{"compound": "CuGa2", "space_group": "Fm-3m", "method": "DFT (r2SCAN)", "formation energy [eV atom⁻¹]": -0.1}